formula & space group & case & method & average transverse strain [%] \\
\hline
SrLa$_2$Cu$_3$Ag$_3$ intermetallic & P$\bar{6}$2m & +1.6% strain applied along the [11$\bar{2}$0] axis & r²SCAN & -0.673 \\
MgInSnSb (magnesium indium tin antimonide) & P4mm & -0.75% strain applied along the [001] axis & r²SCAN & 0.248 \\